First-principles data

Compound & Symmetry & System & Method & Remark & Result \\
\hline
HgTeSe2 & C2/m & sheet, 2 layers & r2SCAN+D3(BJ) & - & IP 5.1 eV \\
Co4GaSe8 & F-43m & - & HSEsol & - & density of states within about 0.4 eV of the Fermi energy 0.317 states/eV per atom \\
Cs$_{2}$MgBr$_{4}$ & I4/mmm & - & PBEsol & - & formation enthalpy -1.8 eV per atom \\
Cs$_{2}$KCrBr$_{6}$ & Fm$\bar{3}$m & (110) surface plane, 11.8 Å thick & r2SCAN & - & electron affinity 4.4 eV \\
MgTl$_{2}$SnS$_{4}$ & I$\bar{4}$2m & substitutional Bi on the Sn site (BiSn), 1/4 substitution & WC & doubtful: it includes the strain energy of another functional's geometry & substitutional energy 1.6 eV \\
LiFeMoO$_{4}$Cl & P2$_{1}$/m & - & r2SCANh & - & computed HOMO-LUMO gap 1.696 eV; largest on-site spin moment 3.518 μB \\
Ba3FeTa2O9 & P-3m1 & - & r2SCAN+rVV10 & doubtful: the run may have ended in a false, metastable or unconverged electronic or spin state & density of states within about 0.4 eV of the Fermi energy 0.171 states/eV per atom; spin polarisation near the Fermi level -99.94 % \\
NiNb$_{2}$S$_{6}$ & C2/m & neutral interstitial Ni (Ni$_{i}$), vs. pure elements, 27 atoms/cell & vdW-DF-cx & doubtful: it includes the strain energy of another functional's geometry & ΔE$_{f}$ 0.0 eV \\
Sc2O2ClBr & - & Se substituting for Br in a sheet, 1 in 4 & HSEsol & doubtful & IP 7.5 eV \\
TiNb$_{3}$Ga$_{2}$ & - & film with its surfaces parallel to the (010) planes, with a thickness of about 13 Å, orientation given in the ordered crystal's own axes & BEEF-vdW & - & density of states within about 0.2 eV of the Fermi energy 1.000 states/eV per atom \\
Li2TiN2 & P-3m1 & (11-20) surface, 6.1 Å film & LDA & - & IP 4.1 eV \\
NaNpCO$_{5}$ & Pmn2$_{1}$ & (100) surface plane, 9.7 Å thick & HSE06 & - & largest on-site spin moment 1.544 μB \\